First-principles data

1. copper (Fm3̄m), ordered substitutional alloy with Zr occupying 1/16 of the Cu sites, neutral Cu₁₅Zr cell of space group Fmmm, uniaxial tension along [110], other stress components relaxed: r2SCAN meta-GGA bond length d of the most stretched Cu–Cu pair at a tensile strain of 0% 2.511 Å, bond length d of the most stretched Cu–Cu pair at a tensile strain of 1% 2.543 Å, bond length d of the most stretched Cu–Cu pair at a tensile strain of 2.5% 2.593 Å, bond length d of the most stretched Cu–Cu pair at a tensile strain of 3.8% 2.635 Å, bond length d of the most stretched Cu–Cu pair at a tensile strain of 4.4% 2.657 Å, bond length d of the most stretched Cu–Cu pair at a tensile strain of 5% 2.678 Å